{"formula": "Ru2GeSi", "sg": "P4/mmm", "xc": "DFT-r2SCAN", "atomic volume [Å³ per atom]": 13.0}